Computed values

We ran ωB97M-V/SMD//B3LYP-D4 on the first intermediate in the aqueous cleavage of the Si-O bond of SiF3-OTi(OH)3 (a cluster model of a silicate of Ti) by water (helped by H3PO4) (3 further explicit waters, etchant at 1 mol/L, associative path; at this point: adduct) and found that its Si-O Wiberg bond order (bond to the leaving group) is 0.73, its intrinsic atomic orbital (IAO) charge on the Si center is 2.03 e and its partial charge on the leaving oxygen from intrinsic atomic orbital analysis is -0.84 e.

We ran ωB97M-V/SMD//B3LYP-D4 on the second intermediate in the aqueous cleavage of the Si-O bond of Si(OH)2-O in the ring Si(OH)2O(SiH2O)3 (a cluster model of SiO2) by HF (3 further explicit waters, etchant at 1 mol/L, associative path; at this point: adduct) and found that its Si-O Wiberg bond order (bond to the leaving group) is 0.64, its partial charge on the leaving oxygen from intrinsic atomic orbital analysis is -1.00 e and its WBI(Si–F, new bond) is 0.45.